Computed values

Ga2 Th1 (space group I4₁/amd, #141), free carriers (electrons) by r2SCAN+SOC (remark: The undoped crystal's own electrons and holes change the coefficient by 10 μV/K or more up to 10²⁰ per cm³ at 300 K, up to 10²¹ at 600 K and up to 10²¹ at 900 K, and the second set's often at heavier doping and lower temperature too. Those values, of which some even have their sign reversed, hang on the overlap, and on giving electrons and holes the same relaxation time. r2SCAN can close a real gap. HSE06 gives these bands no gap) -> Seebeck coefficient (1e+18 cm⁻³ doping, 600 K) 5 μV K⁻¹, Seebeck coefficient (1e+19 cm⁻³ doping, 600 K) 3 μV K⁻¹, Seebeck coefficient (1e+20 cm⁻³ doping, 600 K) -24 μV K⁻¹, Seebeck coefficient (1e+21 cm⁻³ doping, 600 K) -93 μV K⁻¹